First-principles data

Ru(C₆H₆) + CH₃OH → RuH(C₆H₆)(CH₃O) (gas phase, oxidative addition) by PW6B95-D3(BJ)//ωB97X-D3(BJ) (ωB97X-V for some structures) (remark: the same calculation in ωB97M-V missed its lab check on transition metals' reaction enthalpies) → enthalpy of reaction at 298 K -147.0 kJ/mol
gas-phase reaction CH2CHCHCHCCH → CHCCHCHCCH + H2 by rev-vdW-DF2//PBE0-D3(BJ) (remark: not checked against measurements) → reaction enthalpy at 298 K 178.4 kJ/mol
gas-phase reaction Mg(NHtBu)2 → Mg(NH2)(NHtBu) + Me2C=CH2 by ωB97M(2)//PBE0-D3(BJ) (remark: not checked against measurements) → reaction enthalpy at 298 K 65.0 kJ/mol
gas-phase reaction CH3CH2I → C2H4 + HI by PBE0-D3(BJ) (remark: not checked against measurements) → reaction enthalpy at 298 K 104.6 kJ/mol, reaction entropy ΔS at T = 298 K and p = 1 bar 131 J/(mol K)
gas-phase reaction MoOI4 → MoOI3 + I by rev-vdW-DF2//PBE0-D3(BJ) (remark: not checked against measurements) → reaction enthalpy at 298 K 107.7 kJ/mol
the gas-phase reaction CH3NHCHCH2 → CH2CHNH + CH3 by CCSD(T)//PBE0-D3(BJ) → reaction enthalpy at 298 K 293.3 kJ/mol
gas-phase reaction PH2(NMe2) → PH3 + MeN=CH2 by ωB97M-V//PBE0-D3(BJ) (remark: not checked against measurements) → reaction enthalpy at 298 K 79.8 kJ/mol, Gibbs free energy of reaction at 298 K and 1 bar 35 kJ/mol, Gibbs free energy of reaction at 500 K and 1 bar 5 kJ/mol, Gibbs free energy of reaction at 700 K and 1 bar -24 kJ/mol
gas-phase reaction SeH(NEt2) → Se + HNEt2 by ωB97M(2)//PBE0-D3(BJ) (remark: not checked against measurements) → reaction enthalpy at 298 K 128.0 kJ/mol
the gas-phase reaction ZrCp2Cl2 → ZrCp2Cl + Cl by ωB97M(2)//PBE0-D3(BJ) (remark: not checked against measurements) → reaction enthalpy at 298 K 428.0 kJ/mol
gas-phase reaction Al(N(CH3)2)Br2 → Al(CH3NCH2)Br2 + H by RPBE//PBE0-D3(BJ) (remark: not checked against measurements) → reaction enthalpy at 298 K 353.4 kJ/mol
gas-phase reaction Al(CH3CH(CH2)CH3)Cl2 → Al(CH3CHCH2)Cl2 + CH3 by PBE0-D3(BJ) (remark: not checked against measurements) → reaction enthalpy at 298 K 316.2 kJ/mol, reaction entropy ΔS at T = 298 K and p = 1 bar 167 J/(mol K)
the gas-phase reaction Hf(MeCp)2(CH3)2 + Si(NH2)4 → Hf(MeCp)2(CH3)(NH2) + Si(CH3)(NH2)3, second reactant: a molecular model of an amino group; surface modeled: silicon nitride by ωB97M-V//ωB97X-D3(BJ) (remark: not checked against measurements) → enthalpy of reaction at 298 K -31.7 kJ/mol, ΔG_rxn (100 °C, 1 bar) -41.4 kJ/mol, ΔG_rxn (200 °C, 1 bar) -43.7 kJ/mol, ΔG_rxn (300 °C, 1 bar) -46.0 kJ/mol, ΔG_rxn (400 °C, 1 bar) -48.3 kJ/mol
gas-phase reaction InMe2(NHMe) → InHMe2 + HN=CH2 by PBE0-D3(BJ) (remark: not checked against measurements) → reaction enthalpy at 298 K 134.2 kJ/mol, reaction entropy ΔSr (298 K, 1 bar) 152 J/(mol K)
Rh(CH₂CHCH₂)(CO)₂ + HCl → RhCl(CO)₂ + CH₃CHCH₂ (gas-phase protonolysis) by CCSD(T)//ωB97X-D3(BJ) (remark: the same calculation in ωB97M-V missed its lab check on transition metals' reaction enthalpies) → enthalpy of reaction at 298 K 39.1 kJ/mol
gas-phase insertion Pt(CH3)2(cod) + SiH2 → Pt(SiH2CH3)(CH3)(cod), cod: 1,5-cyclooctadiene by ωB97M-V//ωB97X-D3(BJ) (remark: this method missed its lab check on transition metals' reaction enthalpies) → enthalpy of reaction at 298 K -313.8 kJ/mol, ΔG_rxn (100 °C, 1 bar) -256.9 kJ/mol, ΔG_rxn (200 °C, 1 bar) -241.0 kJ/mol, ΔG_rxn (300 °C, 1 bar) -225.2 kJ/mol, ΔG_rxn (400 °C, 1 bar) -209.4 kJ/mol
gas-phase reaction Si(CH3)3(N(C(CH3)(NCH3))(CH3)) → CH3NC(CH3)NCH2 + SiH(CH3)3 by RPBE//PBE0-D3(BJ) (remark: not checked against measurements) → reaction enthalpy at 298 K 113.2 kJ/mol
gas-phase formation of MoF₅I and SiH₂FI from MoF₆ and SiH₂I₂ via ligand exchange by CCSD(T)//ωB97X-D3(BJ) (remark: not checked against measurements) → enthalpy of reaction at 298 K -27.0 kJ/mol
gas-phase abstraction Al(CH3CH(CH3)O)(CH3)2 + CH3 → Al(CH3CH(CH3)O)(CH2)(CH3) + CH4 by ωB97M-V//ωB97X-D3(BJ) → enthalpy of reaction at 298 K -24.3 kJ/mol, ΔG_rxn (100 °C, 1 bar) -19.9 kJ/mol, ΔG_rxn (200 °C, 1 bar) -18.9 kJ/mol, ΔG_rxn (300 °C, 1 bar) -17.9 kJ/mol, ΔG_rxn (400 °C, 1 bar) -16.8 kJ/mol
the gas-phase oxidative addition Ir(EtCp) + HCl → IrH(EtCp)Cl by PW6B95-D3(BJ)//ωB97X-D3(BJ) (remark: the same calculation in ωB97M-V missed its lab check on transition metals' reaction enthalpies; strong spin-orbit coupling is left out) → enthalpy of reaction at 298 K -347.5 kJ/mol
Rh(CH₂CHCH₂)(CO) + SiH₄ → RhH(CH₂CHCH₂)(SiH₃)(CO) (gas phase, oxidative addition) by ωB97M-V//ωB97X-D3(BJ) (remark: this method missed its lab check on transition metals' reaction enthalpies; the bond is only partly broken in the product) → enthalpy of reaction at 298 K -130.2 kJ/mol, ΔG_rxn (100 °C, 1 bar) -75.7 kJ/mol, ΔG_rxn (200 °C, 1 bar) -60.9 kJ/mol, ΔG_rxn (300 °C, 1 bar) -46.3 kJ/mol, ΔG_rxn (400 °C, 1 bar) -31.8 kJ/mol
gas-phase formation of SiCl₃CH₂CH₃ and Al(C₂H₅)₂Cl from SiCl₄ and Al(C₂H₅)₃ via ligand exchange by PBE0-D3(BJ)//ωB97X-D3(BJ) (remark: not checked against measurements) → enthalpy of reaction at 298 K -116.2 kJ/mol
gas-phase formation of SiH₂ClN(CH₃)₂ and AlHCl₂ from SiH₃N(CH₃)₂ and AlCl₃ via ligand exchange by ωB97M-V//ωB97X-D3(BJ) (remark: not checked against measurements) → enthalpy of reaction at 298 K 29.9 kJ/mol, ΔG_rxn (100 °C, 1 bar) 29.7 kJ/mol, ΔG_rxn (200 °C, 1 bar) 29.9 kJ/mol, ΔG_rxn (300 °C, 1 bar) 30.1 kJ/mol, ΔG_rxn (400 °C, 1 bar) 30.3 kJ/mol
protolytic ligand substitution of Al(CH₃)₃(g) with CH₃CH(CH₃)OH(g) that produces Al(CH₃CH(CH₃)O)(CH₃)₂(g) and releases CH₄(g) by r²SCAN-D4//ωB97X-D3(BJ) → enthalpy of reaction at 298 K -150.7 kJ/mol
the gas-phase reaction Cu(dmap)2 + HF → CuF(dmap) + Hdmap, dmap: 1-dimethylamino-2-propoxo by ωB97M(2)//PBE0-D3(BJ) (remark: not checked against measurements) → reaction enthalpy at 298 K 60.2 kJ/mol